First-principles data

DFT (PBEsol) gives a single Zn adatom on Mo(100) a distance to the closest Mo atom at the energetically most favorable site of 2.65 Å, a height above the topmost atom of the clean surface at the most stable adsorption site of 1.36 Å, a Bader charge at the most stable site of -0.29 e and an adatom spin moment magnitude (Hirshfeld) at the preferred adsorption site of 0.00 μ_B.